Computed values

Q: What does HSE06 on r2SCAN geometries give for an O atom (bonded to 1 In, 1 Ga and 2 Zn; 2.62 Å from the defect) at interstitial H (charge -1; as H on metal; nearest metals Zn at 1.7 Å, Ga at 1.8 Å, Zn at 2.7 Å, Ga at 2.9 Å and Zn at 3.0 Å) in InGaZnO₄ with an amorphous structure (remark: such values missed their lab check; a learned potential made the glass; usually not the lowest form at this charge)?
A: The electric quadrupole coupling constant C_Q of the O-17 nucleus is 2.57 MHz.